With DFT-r2SCAN, we obtain for AgBF₅ [P4/n] a maximum local magnetic moment of 0.39 Bohr magnetons, a spontaneous magnetization of 0.00 T and a magnetic energy difference ΔE = E_other − EFM (lowest-energy other order) of -34 meV per magnetic atom.